{"formula": "TiInSBr5(001)", "sg": "P2/m, monoclinic", "xc": "the study of adsorption in HSE06+D4 (starting from r2SCAN+rVV10's structures)", "hydrogen adsorption energy E_ads at the HSE06-D4 level [eV]": -0.15}